First-principles data

HfCdN2 [R-3m], -0.8% biaxial strain in the (0001) plane by SCAN+rVV10 => computed band gap 2.07 eV
KCsBrI [R3m] by r2SCAN => electron effective mass m* 0.37 mₑ